DFT results

crystal  case  functional  remark  share of the assigned vibration in the band [%]
Q³ α-cristobalite SiO2(101) surface (4.9 SiOH nm⁻²)  band of the symmetric Si-C stretch of CH3 bonded to Si (mixed with the symmetric Si-O stretch of O bonded to two Si; one mode per cell) at the reacting site before the step O-SiMe3* + GaMe3 → O-GaMe2* + SiMe4 (earlier: SiMe3(NMe2) binds at O-H and loses NMe2 as HNMe2), 1.6 nm² per periodic cell  r²SCAN+rVV10  less sure, as it couples to atoms that were held  72
pristine Ru(0001)  band of the rock of CH3 bonded to C (the 2nd highest in wavenumber of 5 such; 2 modes per cell) at the reacting site after the step SiH3(NiPr2) → SiH3* + NiPr2*, 1.0 nm² per periodic cell  r²SCAN+rVV10  the product may have lower forms  74